Li2 Mg1 O4 Zr1(100) slab in No. 119, slab thickness = 10.5 Å | r²SCAN+D3(BJ)-ATM | surface energy 1.21 J m-2
Ge1 O4 Si1(001) slab in No. 113, slab thickness = 16.7 Å | PBE (remark: doubtful: it includes the strain energy of another functional's geometry) | surface energy 2.27 J m-2